DFT results

crystal  symmetry  functional  result
ordered Rb₀.₅Li₀.₅FeBr₄  C2/m  r2SCAN+U+rVV10  E(VB) − E(VB−1) in the spin channel of the valence-band maximum 0.04 eV
KFeP₂S₇  C2  r²SCAN  E(VB) − E(VB−1) in the spin channel of the valence-band maximum 0.09 eV
KMnBr₃  Pnma  r2SCAN+U+rVV10  E(VB) − E(VB−1) in the spin channel of the valence-band maximum 0.06 eV
Na₃Cr₃GeO₈  R3̄m  r2SCAN+U  E(VB) − E(VB−1) in the spin channel of the valence-band maximum 0.03 eV
K3V(PO4)2  P-3m1  r2SCAN+U  E(VB) − E(VB−1) in the spin channel of the valence-band maximum 0.13 eV
Cm₂Tc₂O₇  Fd3̄m  r²SCAN  E(VB) − E(VB−1) in the spin channel of the valence-band maximum 0.00 eV
RbCo(SO₄)₂  P1̄  r2SCAN+U  E(VB) − E(VB−1) in the spin channel of the valence-band maximum 0.01 eV
Fr3Cm(PO4)2  P-3m1  r²SCAN  E(VB) − E(VB−1) in the spin channel of the valence-band maximum 0.13 eV
UHCl₆  P1̄  r2SCAN+rVV10  E(VB) − E(VB−1) in the spin channel of the valence-band maximum 0.89 eV; splitting between the highest spin-up and highest spin-down valence states 0.93 eV
Sr₃CrO₅  I4/mcm  r2SCAN+U  E(VB) − E(VB−1) in the spin channel of the valence-band maximum 0.00 eV
GdMoO₄F  P2₁/c  r²SCAN  E(VB) − E(VB−1) in the spin channel of the valence-band maximum 0.00 eV
BaSrCeCrO₆  P1  r2SCAN+U  E(VB) − E(VB−1) in the spin channel of the valence-band maximum 0.00 eV